A (110) surface slab of TiMoC (t ≈ 8 Å, outermost Ti atoms replaced with Hf) was studied in r²SCAN, where its WF equals 3.22 eV.

Within HISS, a Hf₂FeIn(110) slab in P4/mmm (4.3 Å thick layer) is found to have a WF of 4.21 eV.